1. GdRhC2 [P41]: PBE+U total magnetic moment per atom 1.8 μ_B/atom
2. Zn2SbAsO7 [C2/m, #12]: DFT-HSE06 computed E_g (direct) 3.551 eV
3. ilmenite (TiFeO3), under biaxial strain of +1% in the (0001) plane: DFT-PBE total magnetic moment per atom 0.8 μ_B/atom
4. ThCr2Si2-type YIr2Si2, at 6 gigapascals: DFT-r2SCAN (remark: without LO-TO splitting) highest optical phonon frequency at Γ 518 cm^-1